crystal; symmetry; case; functional; remark; result
alpha-quartz SiO2; P3221, trigonal; hydrogen-vacancy pair (H_{i}–V_{O}), charge 0, spin 1/2, about C1 symmetry, nucleus: O with 2 Si at 1.62 to 1.64 Å, 1.64 Å from the atom with the most spin; PBEsol on HSE06 geometries; this charge is never the stable one; "a_iso(¹⁷O) -50.0 MHz; A_dip(¹⁷O) (A∥ = A_iso + 2A_dip) -11.7 MHz; ¹⁷O quadrupolar coupling constant CQ -4.49 MHz; net unpaired spin inside the atomic Voronoi polyhedron 0.073 electrons"
monoclinic HfO2; P21/c; Mg on Hf's site next to N on O's site, charge +2, spin 1/2, on the O site with 3 Hf at a mean 2.08 Å, about C1 symmetry, nucleus: O with 1 N at 1.31 Å and 2 Hf at 2.15 to 2.44 Å, 1.31 Å from the atom with the most spin; HSE; -; "a_iso(¹⁷O) -21.7 MHz; A_dip(¹⁷O) (A∥ = A_iso + 2A_dip) -36.6 MHz; ¹⁷O quadrupolar coupling constant CQ -11.6 MHz; η 0.60; net unpaired spin inside the atomic Voronoi polyhedron 0.204 electrons; integrated s spin density inside the atomic PAW sphere 0.004 electrons"